* Pd5Te3 [R3]: r2SCAN+rVV10 formation energy per atom -0.32 eV atom⁻¹
* CuGa2Si2N5 [Cmc2_1]: r2SCAN meta-GGA formation energy per atom -0.77 eV atom⁻¹
* CuWO3 [C2/m], without spin polarization: r2SCAN meta-GGA formation energy per atom -1.77 eV atom⁻¹
* Ta2Mo2C3 [R-3m]: r2SCAN meta-GGA formation energy per atom -0.43 eV atom⁻¹
* LiNbFe2P2 [P2_1/m]: r2SCAN meta-GGA formation energy per atom -0.65 eV atom⁻¹
* MgMnFeS3 [P1]: r2SCAN+rVV10 formation energy per atom -1.08 eV atom⁻¹
* CuSn2Bi3 [P4bm]: r2SCAN+rVV10 formation energy per atom 0.10 eV atom⁻¹
* MgSiTeO5 [P2_12_12_1]: r2SCAN+rVV10 formation energy per atom -2.26 eV atom⁻¹
* CuAl3O6 [P2/m]: r2SCAN meta-GGA formation energy per atom -2.55 eV atom⁻¹
* Cr2ReO6 [P4_2/mnm]: r2SCANh formation energy per atom -2.15 eV atom⁻¹
* Cu5InO4 [P2/c]: r2SCAN meta-GGA formation energy per atom -0.75 eV atom⁻¹
* Li3C2I [Cm]: r2SCAN meta-GGA formation energy per atom -0.45 eV atom⁻¹